First-principles data

InGaZnO4 (amorphous, low density, 4.75 g/cm³), O atom (bonded to 1 In, 1 Ga and 1 Zn; 3.75 Å from the defect) at interstitial H (charge -1; as H on metal; nearest metals Ga at 1.7 Å, Zn at 1.7 Å, Zn at 3.4 Å, In at 3.6 Å and Zn at 3.6 Å) by r²SCAN (remark: not checked against measurements; a learned potential made the glass; usually not the lowest form at this charge; without the cell's charged background, about 0.2 eV higher per unit of positive charge; with the core hole its sign may differ) -> initial-state O 1s binding-energy shift (relative to its element's mean in the defect-free film) 0.32 eV, initial-state O 1s binding-energy shift (relative to the same atom without the defect) -0.05 eV